CHGNet 0.3.0 (machine-learned potential) gives ilmenite-type MgSnO3 (R-3) an average volume per atom of 12 Å^3/atom. DFT (PBE) gives SnAs (I4/mmm) an average volume per atom of 24 Å^3/atom. DFT (PBEsol) gives SnPbSeS (I-4m2) an average volume per atom of 26 Å^3/atom.